DFT results

hexagonal WSe2(0001) on tetragonal PrSF(001); r2SCAN+rVV10; work of separation 0.299 J/m²; shortest distance across 3.59 Å; interface dipole -0.0423 eV